{"formula": "NdAgTi2O6", "sg": "R32", "xc": "r2SCAN", "E_form [eV atom⁻¹]": -2.95}
{"formula": "monoclinic Hg2Zn2S3O12", "sg": "C2/c", "case": "non-spin-polarized", "xc": "r2SCAN+rVV10", "E_form [eV atom⁻¹]": -1.37}
{"formula": "cubic Tl3AsTe3", "sg": "P213", "xc": "r2SCAN+rVV10", "E_form [eV atom⁻¹]": -0.23}
{"formula": "orthorhombic SnInNa2", "sg": "Pmmm", "xc": "PBEsol", "E_form [eV atom⁻¹]": -0.14}